At the HSE06 level, Ca3MgO4 (space group #65) (uniaxial [001] strain of +0.8%) shows a theoretical band gap of 5.58 eV.
At the HISS+SOC level, Rb3Sc2AlSb3H3 (space group R3) shows a theoretical band gap of 2.40 eV.
According to r2SCAN, LaMnFeSi2 (space group #119) has a theoretical band gap of 0.00 eV.
At the HSE06 level, InGa2P3 (space group I-4m2) (at 4 GPa) shows a theoretical band gap of 2.18 eV.
At the PBEsol level, W3Ru (space group #71) shows a theoretical band gap of 0.00 eV.
According to B1WC, GaAl2As3 (space group #119) (pressurized to 3 GPa) has a theoretical band gap of 2.05 eV.
At the LDA level, GaCl2I (space group #12) shows a theoretical band gap of 2.62 eV.
According to evGW0@PBEsol, Sc2BiSbSe4Te2 (space group #8) has a theoretical band gap of 1.33 eV.